DFT results

When tetragonal Cd$_{4}$ZnSe$_{5}$ (I$\bar{4}$m2) is calculated with r2SCAN+rVV10, the G is 16 GPa and the Young modulus is 45 GPa.
We ran DFT (r2SCAN) on orthorhombic CaB$_{4}$S$_{7}$ (Pmn2$_{1}$) and found that its G is 48 GPa and its Young modulus is 114 GPa.
When cubic HfTi$_{15}$N$_{16}$ (Im$\bar{3}$m) is calculated with DFT (r2SCAN), the G is 199 GPa and the Young modulus is 487 GPa.
We ran DFT (r2SCAN) on tetragonal NiGa$_{5}$ (I4/mcm) and found that its G is 52 GPa and its Young modulus is 130 GPa.